{"compound": "H-covered Si(111) (one H on each first-layer Si) after incorporating 5.2 HCl units per nm² of surface", "system": "recoil ejection of H from the surface, one trajectory with 4.203 eV imparted along the outward normal to H lying 2.27 Å below the uppermost atom and held to the surface by 1 H-Si bond, 1.15 nm² surface cell at 0 K", "method": "r2SCAN molecular dynamics", "ΔE_pot(t = 1.94 fs) [eV]": 0.52, "ΔE_pot(t = 4.11 fs) [eV]": 1.64, "ΔE_pot(t = 6.85 fs) [eV]": 2.70, "ΔE_pot(t = 11.13 fs) [eV]": 3.28, "ΔE_pot(t = 17.61 fs) [eV]": 3.66, "ΔE_pot(t = 29.04 fs) [eV]": 3.91}
{"compound": "rearranged form of amorphous HfO2 with F", "system": "recoil ejection of F from the surface, kick along the outward normal to the F atom, which has 2 F-Hf bonds to the surface and lies 1.66 Å below the highest atom, 1.19 nm² cell at 0 K, one trajectory after a recoil of 10.02 eV", "method": "r2SCAN molecular dynamics", "remark": "a learned potential made the glass", "ΔE_pot(t = 5.45 fs) [eV]": 1.20, "ΔE_pot(t = 11.47 fs) [eV]": 3.32, "ΔE_pot(t = 17.28 fs) [eV]": 4.76, "ΔE_pot(t = 25.46 fs) [eV]": 5.71, "ΔE_pot(t = 34.97 fs) [eV]": 6.39, "ΔE_pot(t = 43.86 fs) [eV]": 6.80}
{"compound": "α-cristobalite SiO2(101) with 4.9 single silanols per nm², after adding 2.5 HF per nm²", "system": "one impact of a neutral 50 eV Ar atom, incident along the normal, aimed at a point 0.1 Å from the highest Si atom, on a line that passes 0.65 Å from F 0.4 Å above the top and 0.10 Å from Si 1.1 Å below the top, slab at 0 K, depths below the host's highest atom, negative above it", "method": "r2SCAN molecular dynamics", "remark": "the total energy wasn't well conserved; one trajectory, not a mean", "ΔE_pot(t = 226.9 fs) [eV]": 15.98, "ΔE_pot(t = 550.6 fs) [eV]": 9.87}